Si$_6$GeC$_3$Sn$_2$ (space group Cm); DFT-PBE (remark: doubtful: the cell and its end members may not have kept one structure); enthalpy of mixing ΔH$_{mix}$ from the Cm end members Si$_3$Ge$_2$Sn and Si$_3$C$_2$Sn: -75.24 meV per atom